1. cubic Pd (palladium) (space group Fm-3m): GGA-PBE (remark: doubtful) energy relative to the hcp structure -37.04 meV/atom
2. willemite-II trisilicon tetranitride, under uniaxial strain of -1.5% in the [111] direction: GGA-PBEsol (remark: doubtful: the k-points may have missed a band edge, or a crossing of bands) electron effective mass 0.58 m_e [experimental value: Si3N4 (amorphous): electron mass 0.5 m_e (film, approximate value)]
3. monoclinic In4GaAlP6 (space group Cm), [001], [010] shear strain component = +3.38%: GGA-PBEsol mean distance to the nearest neighbour 2.459 Å, shortest distance from Ga to its first shell of neighbours 2.393 Å, longest distance from Ga to its first shell of neighbours 2.398 Å
4. monoclinic Cd3In2GeO8 (space group Cm), under uniaxial strain of -1% in the [100] direction: DFT-LDA calculated band gap 0.32 eV
5. HfZrGe2O8 (space group I-4m2): GGA-PBEsol bulk modulus 209 GPa
6. cubic LiBaH3 (barium lithium hydride) (space group Pm-3m): PBE+D3 Poisson's ratio (Hill average) 0.111, longitudinal speed of sound in a polycrystal 4.877 km/s, transverse speed of sound in a polycrystal 3.226 km/s, elastic Debye temperature 453.1 K
7. Pd2GeSi (space group Pmn21): r²SCAN (remark: doubtful: it includes the strain energy of another functional's geometry) formation energy -0.46 eV/atom
8. fcc elemental ruthenium: GGA-PBE bulk modulus 305 GPa [experimental value: Ru (phase not stated): bulk modulus 314.7 GPa (single crystal, 73 K, Reuss value from single-crystal elastic constants)]